crystal, symmetry, experiment, theory, static dielectric constant
AlLiF₄, C2/m, -, r²SCAN, 3.2
Ca3(PO4)2, R-3, "Ca3(PO4)2 (α, P21/c): static permittivity = 9.1 (ceramic, microwave frequency, sintered 1500 C for 10 min)", r²SCAN, 24.6
Na2LiBN2, I4/mmm, -, HSE, 8.3
ScAgS₂, R3̄m, -, r²SCAN, 29.8
BiLiCl₄, I4₁/a, -, r2SCAN+rVV10, 38.3
ZnMoTeO6, P21212, -, r2SCAN+D4, 15.8
RhNaTe₂, R3̄m, -, r2SCAN+rVV10, 19.2
RhAuS₂, R3̄m, -, r²SCAN, 12.8
wolframite-type MoZnO₄, -, "MoZnO4 (P-1): static permittivity = 8.67 (ceramic, microwave frequency)", r2SCAN+rVV10, 19.2
RbHClF, Cm, -, r²SCAN, 4.2
TaRuAs, F-43m, -, GGA-PBEsol, 31.0
AgCsBr₂, Cmcm, -, r2SCAN+rVV10, 7.7
brannerite-type V₂MgO₆, -, -, r²SCAN, 14.2
Al(N3)Cl2, C2/m, -, r2SCAN+rVV10, 5.8
LiB13C2, Imma, -, r²SCAN, 12.9
Cs2SiAs2, Ibam, -, r2SCAN+rVV10, 9.3
ferroelectric NbLiO₃, R3c, "static permittivity = 28 (single crystal, 298 K, component along modulating field)", r²SCAN, 34.3
AgCsO, I4/mmm, -, r²SCAN, 7.0
PbMg₂P₂, P3̄m1, -, r2SCAN+rVV10, 46.9
Te₃O₅F₂, P2₁, -, r2SCAN+rVV10, 18.9
Mg₂BaS₃, Cc, -, r²SCAN, 9.6
Zr₂CaSrO₆, P4₂mc, -, r²SCAN, 38.6
BaN₆, C2/m, BaN6 (P21/m): static permittivity = 7.7, r²SCAN, 7.0
V₂PdO₆, P1̄, -, r²SCAN, 19.0
BiBr₂F, Immm, -, r2SCAN+rVV10, 26.7
SiO₂, I4̄2d, "SiO2 (amorphous, fused silica): static permittivity = 3.78", r2SCAN+rVV10, 3.8
Al₂BeS₄, I4̄2m, -, r²SCAN, 7.3
NiSi₃P₄, I4̄2m, -, r²SCAN, 18.7
CsYSe₂O₆, Pa3̄, -, r²SCAN, 9.2
HfLi₂N₂, P3̄m1, -, r²SCAN, 32.4
HgBi₂Se₂Cl₄, Pnnm, -, r²SCAN, 46.8
LiScSe2, I41/amd, -, r²SCAN, 25.7